formula	symmetry	system	theory	remark	density of states within about 0.4 eV of the Fermi level [states/eV per atom]
AuAg₅	P3̄m1	cadmium incorporated on the silver sublattice (Cd_Ag) (site 2 of 3), substituted fraction x = 1/20	GGA-PBE	-	0.255
Nb₂WMoS₈	Cm	-	PBE+D3(BJ)	doubtful	0.430
NbWSe4	P-6m2	As substituting for Se (next to 3 Nb), 1 in 16	vdW-DF2	-	0.445
Hf2Se3Te	P3m1	neutral Se-on-Te antisite, 24-atom cell	PBE+D3(BJ)	-	0.153